Q: What does MACE-MPA-0 (machine-learned potential) give for Mg5Au4Ge (P4/mmm)?
A: The volume is 18.2 Å³ per atom.

Q: What does GGA-PBEsol give for the (110) surface of MgCo5Ga4 (P4/mmm) (6.1 Å film)?
A: The work function is 4.72 eV.